Simulation summary

the reaction Rh(CH3)(CO)2* → Rh(CO)2* + CH3* on Al/Rh-terminated RhAl(110) by rev-vdW-DF2 (remark: this method missed its lab check) => transition-state energy relative to the adsorbed reactant 0.47 eV
borophosphosilicate glass with three B and two P to 14 Si (modelled as Si28B6P4O75), reaction P=O + H2O → P(OH)-OH of one molecule with one P=O bond, at one 1.46 Å bond picked for a low product, with the attacked P bonded to 4 O, and the double bond's O to 1 P by r2SCAN+rVV10 (remark: barely checked against measurements; the glass is a bond-switching model; probably about 0.2 eV too low, to judge by coupled cluster on molecules) => TS energy (relative to the isolated molecule and bare glass) 1.40 eV